PBEsol on r²SCAN+rVV10 geometries predicts that a shorted metal-ferroelectric-metal structure of Pca2_1 ZrO2(001) with Mo(110) as top and bottom electrodes (8 cation planes thick, bcc Mo strained to fit the film, abrupt single-domain model, polarization counted from cubic fluorite, with 1/2 F added for each outermost cation at its top interface, polarized toward the top interface) (remark: not checked against measurements) has a shift of the top interface's electron barrier from the stoichiometric interface's of 0.15 eV. LAK on r²SCAN geometries predicts that an In atom (bonded to 6 O; 3.85 Å from the defect) at interstitial H (charge -1; as H on metal; nearest metals Zn at 1.6 Å, Zn at 1.9 Å, In at 2.0 Å, Zn at 2.2 Å and In at 3.4 Å) in a-InGaZnO (In:Ga:Zn = 5:1:6) (remark: such values missed their lab check, which had only other elements; a learned potential made the glass; usually not the lowest form at this charge) has a quadrupole coupling C_Q of ¹¹⁵In of 154 MHz.